First-principles data

Task: estimate the r2SCAN meta-GGA result for SrMnF₆ (R-3m, No. 166).
Answer: net spin moment 0.00 μB/atom

Q: What does r2SCAN meta-GGA give for HoAgPb (P6₃mc, No. 186)?
A: The mean atomic volume is 24.4 Å3/atom.

Task: estimate the RPBE result for a (001)-oriented surface of EuIr₂Sb₂ (P4/nmm, No. 129).
Answer: CH₃ adsorption energy (RPBE) 0.39 eV, ΔE_C (RPBE) 2.48 eV and RPBE adsorption energy difference ΔE_C − ΔE_CH₃ 2.09 eV

Q: What does DFT (PBE) give for a (101)-oriented surface of NbRh (P4/mmm, No. 123)?
A: The E_vac − EF is 4.52 eV.